Computed values

acid dissociation [Fe(C2H6O7P2)(H2O)5]⁺(aq) ⇌ [Fe(C2H6O7P2)(OH)(H2O)3](aq) + H2O + H⁺(aq), ligand, in any protonation state: 1-hydroxyethane-1,1-diphosphonate by ωB97M-V/SMD//B3LYP-D4 with 12 explicit outer waters (remark: this method missed its lab check; the method's mean absolute error on like measurements is 1.6 log units) -> acid dissociation exponent at 25 °C 2.2, standard reaction free energy ΔG° at 25 °C 12.7 kJ mol⁻¹